Computed values

hybrid DFT (HSE06) predicts that a Pt substitutional on Cu (Pt_Cu) in In2Cu2Sb [C2/m] (1/12 substitution) has a density of states within about 0.4 eV of the Fermi energy of 0.328 states/eV per atom. DFT (r2SCAN) predicts that a nanosheet of ordered MoS1.4Se0.2Te0.4 (remark: doubtful) has an ionisation energy of 5.73 eV. DFT (LDA) predicts that the FeMnGe (010) surface [Pmmn] (3.8 Å thick film) has a maximum spin magnetic moment on a single atom of 3.397 Bohr magnetons. HISS predicts that the (001) surface of SrRhAs [P213] (13.0 Å film) (remark: doubtful: it includes the strain energy of another functional's geometry) has a surface energy σ of 1.07 J m-2. SevenNet-l3i5 (machine-learned potential) predicts that a neutral F vacancy defect (Vac_F) in BaPbF6 (barium hexafluoroplumbate) [R-3m] (24-site supercell, all Δμ = 0 relative to the elemental phases) has a formation energy E_f of 2.38 eV. BEEF-vdW gives a Mo substitutional on Hf (Mo_Hf) in Ta2HfN [P4/nmm] (1/8 substitution) (remark: doubtful: it includes the strain energy of another functional's geometry) a ΔE_sub of 2.41 eV. DFT (PBEsol) gives the (10-10) surface of LaScPt2Ge2 [P-3m1] (3.8 Å film) a surface energy σ of 1.76 J m-2. DFT (PBEsol) predicts that ordered TiRhAs0.75P0.25 [P-43m] has an atomic volume of 16.2 Å^3/atom. DFT (LDA) predicts that an Al substitutional on Sn (Al_Sn) in ordered Sn0.5Ge0.5N [Ima2] (1/8 substitution) (remark: doubtful) has a total spin magnetic moment of the cell of 0.183 Bohr magnetons and a maximum spin magnetic moment on a single atom of 0.069 Bohr magnetons. BLYP gives Ni4Co2AuIn3 [Pm] (remark: doubtful: it includes the strain energy of another functional's geometry) a ΔE_mix vs. P2/m Ni4Au3In3 and P2/m Ni4Co3In3 of -6.062 meV atom⁻¹. DFT (r2SCAN) gives an Au substitutional on Hg (Au_Hg) in HgS (mercury sulfide) [P42/mnm] (1/16 substitution) a length of lattice vector a of 7.215 Å, a c-axis lattice parameter of 4.166 Å, an avg. dopant–NN distance (4 neighbors) of 2.477 Å and a lattice volume change on a per-atom basis of -0.837 %. optB88-vdW predicts that a neutral W vacancy in WPt6Ag [P4/mmm] (32-atom cell, from the pure elements) (remark: doubtful: it includes the strain energy of another functional's geometry) has a formation energy E_f of 1.48 eV. hybrid DFT (HSE06) predicts that a neutral Be vacancy in BeCdHgTe3 [Cm] (36-atom cell) has a calculated largest energy gap near the Fermi level of 1.430 eV and a calculated highest occupied to lowest unoccupied eigenvalue gap of 0.000 eV. OFR2 predicts that a substitutional Mo impurity (Mo_Cu) in fcc copper (1/27 substitution) has a density of states within about 0.4 eV of the Fermi energy of 0.473 states/eV per atom, a degree of spin polarisation around EF of -0.11 % and a maximum spin magnetic moment on a single atom of 1.050 Bohr magnetons. DFT (PBEsol) predicts that the Fe2LuSi2 (100) surface [I4/mmm] (3.9 Å thick film) has a density of states within about 0.2 eV of the Fermi energy of 1.077 states/eV per atom, a degree of spin polarisation around EF of -36.37 % and a maximum spin magnetic moment on a single atom of 1.625 Bohr magnetons. DFT (PBEsol) gives the NiPdCo3Fe5 (110) surface [P4mm] (3.8 Å thick film) a total magnetic moment per atom of 2.08 μ_B/atom.